Simulation summary

With DFT (LDA), we obtain for a 4-layer stack of H-MoTe2 in AbA BcB CaC BcB stacking (sites lettered from the bottom, anions in capitals) (remark: not checked against measurements; the LDA lacks long-range dispersion) a binding energy per pair of adjacent layers of 13.64 meV/Å^2.
With r²SCAN+rVV10, we obtain for wurtzite GaN with Ca on 8.33% of the cation sites and Hf on 8.33% of the cation sites ((0001) film at 0% biaxial strain, one quasi-random Ga40Ca4Hf4N48 cell, single domain) a frozen-ion piezoelectric constant e33 of -0.84 C/m², a relaxed-ion minus clamped-ion piezoelectric constant e33 of 1.96 C/m² and a clamped-ion elastic modulus C33 of 405 GPa.
With rev-vdW-DF2 on r²SCAN+rVV10 geometries, we obtain for one N2 molecule in amorphous SiO2 containing one OH for every six silicon atoms (simulated as Si36O75H6) (min.-energy site, 1 cell, d(center–nearest atom) = 3.01 Å in pristine glass, min. contact d(N···O) = 3.02 Å) (remark: not checked against measurements; the glass is a bond-switching model) a solution energy (relative to the free gas, negative if bound) of -0.21 eV.
Calculations on a Ga atom (bonded to 5 O at 1.84 to 2.00 Å) in In-Ga-O in the amorphous phase (In:Ga at. ratio 2:1) (sample 2, generated by quenching, no defect introduced) with r²SCAN with semicore states (remark: such values missed their lab check; a learned potential made the glass) yield a ⁷¹Ga NMR quadrupolar coupling parameter C_Q of 10.2 MHz.
Calculations on RuO4 adsorbed on β-Si3N4(0001) with 6.0 NH2 and 6.0 NH per nm² (coverage 0.67 per nm², intact) with r²SCAN+rVV10 (remark: the gap nearly closes, so it's sensitive to the cell and method) yield an E_def(surface) of 0.04 eV, an adsorbate strain energy (distortion/interaction analysis) of 0.02 eV, an adsorbate-surface interaction energy E_int at the adsorbed geometry of -0.71 eV, a nonlocal dispersion contribution to the adsorption energy of -0.24 eV, a change in zero-point energy upon adsorption of -0.01 eV and a highest normal-mode wavenumber of the adsorbate in the harmonic approximation of 963 cm⁻¹.
With r²SCAN+rVV10, we obtain for hydroxylated anatase TiO2 (001) (4.7 terminal OH nm⁻²) loaded with 6.2 HF nm⁻² (1.28 nm² slab cell) (remark: a rebuilt layer, which a real surface needn't reach) a pre-modification mean Bader charge of surface O that becomes bonded to 1 added H of -1.15 e, a mean QTAIM (Bader) atomic charge of surface O in the modified surface, 1 added H attached of -1.21 e, a mean interatomic distance, prior to modification, along the O–Ti back bonds that stay intact, for surface O binding 1 added H of 1.802 Å and a post-modification average O–Ti back-bond distance (unbroken bonds) at surface O sites with 1 added H of 2.146 Å.
Calculations on an O atom (bonded to 1 In, 1 Ga and 1 Zn; 3.93 Å from the defect) at interstitial H (charge +1; as a hydroxyl; nearest metals Ga at 2.4 Å, Zn at 2.5 Å, Zn at 2.8 Å, Zn at 2.9 Å and Zn at 2.9 Å) in amorphous multicomponent oxide with In, Ga and Zn cations in a mole ratio of 1:3:2 with LAK on r²SCAN geometries (remark: such values missed their lab check; a learned potential made the glass) yield a ¹⁷O quadrupolar coupling constant C_Q of 4.60 MHz.
Calculations on the reaction of NH2OH, via its O atom, with the SiO2 cluster model SiF3-OSi(OH)3 that breaks the Si–O bond in aqueous solution (explicit solvation by 3 further H2O, 1 mol dm⁻³ etchant, by an associative mechanism) with PBE0-D3(BJ)/SMD//B3LYP-D4 (remark: this method missed its lab check; the change with temperature is unreliable; a lower path may exist) yield a decadic logarithm of the Eyring–Polanyi rate per bond in s⁻¹ at 80 °C with etchant at 1 mol dm⁻³ of 5.6.
Calculations on bis(cyclopentadienyl)dimethylhafnium adsorbed on a-SiO2 slab with 4.1 surface OH per nm² (in-plane cell area 1.45 nm²) with optB88-vdW//r²SCAN+rVV10 (remark: not checked against measurements; one patch of a glass that a learned potential made; the slab has a lower form) yield an adsorption energy for molecular (undissociated) adsorption, negative if favourable of -1.44 eV.
With hybrid DFT (HSE06), we obtain for the F–H complex (F_O–H_i) in m-HfO2 (O site with 3 Hf ligands, mean bond length 2.08 Å, net spin moment 0 μB when the charge is +2 and 1 μB when it is +1) (remark: one charge is never the lowest (negative U); the pair isn't bound at some charges; from an extrapolated curve; such values missed their lab check) a structural relaxation energy of the q = +1 state from the atomic positions of the q = +2 state of 0.91 eV and a Huang–Rhys factor in charge state +1, starting from the geometry of charge state +2 of 25.
With PBE0-D3(BJ), we obtain for gaseous AlBr3(OMe2) a permanent dipole moment of 6.21 D, an energy of the highest-lying occupied molecular orbital of -7.86 eV, a calculated E_LUMO − E_HOMO of 7.24 eV, a zero-point vibrational energy of 227.0 kJ mol⁻¹, a standard-state entropy at 298 K of 454 J/(mol K) and a strongest IR band position (harmonic) of 458 cm⁻¹.
Calculations on an O atom (bonded to 1 Ga and 3 Zn; 3.60 Å from the defect) at interstitial H (charge +1; as a hydroxyl; nearest metals Zn at 2.4 Å, Zn at 2.4 Å, Zn at 2.5 Å, Ga at 2.6 Å and Ga at 2.7 Å) in Ga-Zn-O in the amorphous phase (Ga:Zn at. ratio 1:1) with HSE06 on r²SCAN geometries (remark: such values missed their lab check; a learned potential made the glass; includes a lasting rearrangement of the glass) yield a ¹⁷O quadrupolar coupling constant C_Q of 1.93 MHz.
With CCSD(T) with measured sublimation enthalpies and rev-vdW-DF2's formation energy of the solid, we obtain for the reaction Ru(Me-amd)2(CO)2(g) + 2 SiH3Cl(g) → RuSi(s) + 2 CH3NCCH2(g) + SiCl2(g) + 2 HCN(g) + 2 CO(g) + 6 H2(g) (Me-amd: N,N'-dimethylacetamidinate) a ΔH_298K for the reaction of 7.07 eV.
Calculations on one impact of a neutral 14 eV Ar atom on (0001) face of graphite (approach at 60° from perpendicular, extrapolated incoming path passing two first-layer C atoms at 1.38 and 1.31 Å, target temperature 0 K) with r²SCAN molecular dynamics (remark: not checked against measurements; one trajectory, not a mean) yield a KE of reflected Ar of 9.49 eV, a kinetic energy of reflected argon normalised to its impact energy (E/E0) of 67.8 %, a polar exit angle θf of scattered Ar, measured from the normal of 66 deg and an angular deflection of the scattered argon from its initial direction of 54 deg.
Calculations on the reaction Al(N(CH3)2)* + H* → Al* + HN(CH3)2* on Al-terminated RuAl(100) with optB88-vdW//rev-vdW-DF2 (remark: the same calculation in rev-vdW-DF2 missed its lab check) yield an activation energy Ea (reference: reactants adsorbed separately) of 1.86 eV.
Calculations on CHCCCCH* → CHCCC* + CH* on Mo(110) with rev-vdW-DF2 yield a dTS(C–C) of the breaking bond of 1.97 Å, a magnitude of the imaginary vibrational wavenumber at the saddle point, slab kept rigid of 445 cm⁻¹, a total net Bader charge of the adsorbed species in the TS geometry of -2.69 e and an E_ZPE(TS) − E_ZPE(IS) of -0.06 eV.
With PBEsol (partly with r²SCAN force constants) + T-matrix and Boltzmann transport, we obtain for a Fe interstitial in 3C-SiC (defect conc. 1E20/cm³, zero charge, 2 unpaired e⁻) (remark: the same calculation in r2SCAN missed its lab check; leaves out scattering by the defect's spin or reorientation; from a small supercell, whose images affect the defect strongly; the force constants are rough) an average phonon-defect scattering rate at 2 THz due to force-constant changes only of 0.13 ns⁻¹, an average phonon-defect scattering rate at 3 THz due to force-constant changes only of 0.80 ns⁻¹, an average phonon-defect scattering rate at 4 THz due to force-constant changes only of 3.1 ns⁻¹, an average phonon-defect scattering rate at 6 THz due to force-constant changes only of 32 ns⁻¹, an average phonon-defect scattering rate at 8 THz due to force-constant changes only of 100 ns⁻¹ and an average phonon-defect scattering rate at 12 THz due to force-constant changes only of 130 ns⁻¹.
With RPBE//rev-vdW-DF2, we obtain for the Ti(NH)Cl3*-to-Ti(HCl)NCl2* step over the N/Ti-terminated TiN(100) facet (remark: this method puts whole depositions too far uphill; a bond is so stretched that an adsorbate may be little more than its pieces) an energy of reaction with all species adsorbed separately of 2.17 eV.
Calculations on a Si dangling bond (backed by two Si and one Ge) near the interface of HfO2/SiO2 on Si0.75Ge0.25(001) strained to Si (0.4 Å into the Si0.75Ge0.25 from interface 1, the upper (001) face of Si0.75Ge0.25 against SiO2, total charge +1, reaction: Si-H + H on an anion → bare Si + H2) with hybrid DFT (HSE06) (remark: one path at one site in one model; this method missed its lab check) yield a reverse barrier of 0.85 eV.
With r²SCAN+rVV10, we obtain for C substituting for P in cubic InP (space group F-43m) a net atomic charge of C from Bader analysis, defect charge state -1 of -1.37 e.
Calculations on the reaction Al(C2H5)(Cp)* → Al(C2H5)* + (Cp)* on Al-terminated γ-TiAl(110) with r²SCAN+rVV10//rev-vdW-DF2 (remark: this method puts whole depositions too far uphill; the slab's lower magnetic state isn't used) yield an energy of reaction with all species adsorbed separately of -0.17 eV.
Calculations on tetragonal ZrO2 (P42/nmc) with cation sites 3.12% occupied by Ge and O sites 1.56% vacant, uncompensated (cell and ions relaxed to zero stress, single Zr31GeO63 SQS cell) with r²SCAN+rVV10 (remark: not checked against measurements) yield a pseudocubic lattice parameter, shortest axis of 5.080 Å, a length of the middle pseudocubic axis of 5.080 Å and a longest pseudocubic lattice constant of 5.197 Å.
With harmonic transition-state theory on optB88-vdW//rev-vdW-DF2, we obtain for the loss of one Cl atom from adsorbed AlClI2 to the Al/Rh-terminated RhAl(110) surface, leaving AlI2* and Cl* (remark: the same calculation in rev-vdW-DF2 missed its lab check on barriers; the saddle has no imaginary mode on a rigid slab) a log10 of the reactive sticking coefficient at 300 °C of 0.0.
Calculations on the N–H complex (N_O–H_i) in α-Al2O3 (charge -1, spin 1/2, about C1 symmetry, nucleus: O with 4 Al at 1.83 to 2.00 Å and 1 H at 2.02 Å, 2.02 Å from the atom with the most spin) with hybrid DFT (HSE06) (remark: this charge is never the stable one) yield a smallest-magnitude principal value of the ¹⁷O hyperfine tensor of -30.8 MHz, a ¹⁷O principal hyperfine coupling constant (middle by magnitude) of -30.9 MHz, a principal component of A(¹⁷O) with the largest absolute value of -61.0 MHz and a core-polarization contribution to the ¹⁷O isotropic hyperfine coupling constant of 7.46 MHz.
Calculations on Br atom transfer from adsorbed MoBr4 to the Si-terminated Mo3Si(110) surface, leaving MoBr3* with r²SCAN+rVV10//rev-vdW-DF2 (remark: this method puts whole depositions too far uphill) yield an energy of reaction with all species adsorbed separately of -0.58 eV.
With ωB97X-D3(BJ), we obtain for gaseous BFBr⁺ (singlet, cation of: bromofluoroboron) a stockholder (Hirshfeld) charge on B of 0.57 e, a stockholder (Hirshfeld) charge on F of 0.04 e and a stockholder (Hirshfeld) charge on Br of 0.39 e.
Calculations on the silylation channel of the gas-phase MoCl5 + Si2H6 reaction leading to Mo(SiH3)Cl4 + SiH3Cl with CCSD(T)//ωB97X-D3(BJ) (remark: not checked against measurements) yield an enthalpy of reaction at 298 K of -58.1 kJ mol⁻¹.
Calculations on the reaction TaF5* + AlH3* → AlH3F* + TaF4* on Al-terminated Al3Ta(110) with rev-vdW-DF2 (remark: this method missed its lab check) yield an activation energy Ea (reference: reactants adsorbed separately) of 0.41 eV.
With transition-state theory on r²SCAN+rVV10 with PBEsol's prefactor, we obtain for Si/Ti(0001) (single adatom) (remark: this method missed its lab check on barriers; the prefactor is assumed, and may be tenfold off) a rate constant kex(25 °C) per path for exchange with a surface atom of 3.4e-06 s⁻¹, a rate constant kex(100 °C) per path for exchange with a surface atom of 0.016 s⁻¹, a rate constant kex(250 °C) per path for exchange with a surface atom of 240 s⁻¹ and a rate constant kex(400 °C) per path for exchange with a surface atom of 50000 s⁻¹.
With ωB97M-V//ωB97X-D3(BJ), we obtain for the dissociation of gas-phase OF2⁺ into OF⁺ and F (remark: not checked against measurements) a ΔE of dissociation at 0 K of 1.38 eV.
With r²SCAN-D4//ωB97X-D3(BJ), we obtain for the electron-impact fragmentation of WO(OH)2 gas into the cation W(OH)2⁺ and the atomic anion O⁻ (remark: not checked against measurements) a 0 K thermochemical limit for the reaction of 13.12 eV.
With DFT (r2SCAN), we obtain for the (21-31) twin boundary in hafnium with the hexagonal close-packed structure (remark: not checked against measurements) a bulk work of separation W_sep for the same planes as the GB of 4.10 J/m^2.